DFT results

1. wolframite-type MoNiO4 (P2/c), lithium-on-nickel substitution (LiNi), Li doping level: 12.5%: r2SCAN meta-GGA (remark: not the ground state) total spin magnetic moment of the cell 13.02 μB, largest local spin magnetic moment μ_spin 1.583 μB
2. AgAuBaMg (11-20) (R3m), thickness t = 7.1 Å: DFT-LDA WF 2.76 eV
3. Ca2RuZn3 (R-3m): optB86b-vdW density of states within about 0.4 eV of the Fermi energy 0.522 states/eV per atom
4. chalcopyrite CuInS2 (I-42d), calcium-on-copper substitution (CaCu), 1-in-8 replacement: SG4 computed highest occupied to lowest unoccupied eigenvalue gap 0.000 eV